DFT results

Calculations on MoPdTa2(1 1 0) surface (space group P4/mmm, no. 123) (4.6 Å thin film) with PET-OMat-S (machine-learned potential) yield a specific surface energy of 2.04 J m-2.

With DFT-HSE06, we obtain for AuI7Pb2(1 0 0) surface (space group P-1, no. 2) (8.6 Å thin film) an E_vac − E_CBM of 4.83 eV.

With HISS, we obtain for Al2CaSe4(1 0 0) surface (space group I422, no. 97) (7.4 Å thin film) (remark: doubtful: it includes the strain energy of another functional's geometry) a specific surface energy of 0.14 J m-2.

With PET-OMat-S+D3(BJ) (machine-learned potential), we obtain for ordered CuInTe0.25Se0.75S (space group P1, no. 1) an isotropic aggregate V_S of 1.970 km/s and a Θ_D (elastic) of 231.4 K.

With DFT-PBEsol, we obtain for a neutral native silver interstitial (Ag_i) in AgAu5Si (space group P4/mmm, no. 123) (28 atoms/cell) a DOS within ~0.4 eV of E_F of 0.289 states/eV per atom.

With PET-OMat-S (machine-learned potential), we obtain for CoFe4NiPd2(1 1 0) surface (space group P4mm, no. 99) (9.4 Å thin film) a specific surface energy of 2.00 J m-2.

Calculations on Co3Mn4Ni(1 0 0) surface (space group I4/mmm, no. 139) (6.0 Å thin film) with HSE12 yield a work function of 4.03 eV.

With PET-OMat-S (machine-learned potential), we obtain for TaMoRh8 (space group Cmmm) a formation energy per atom of -0.14 eV per atom.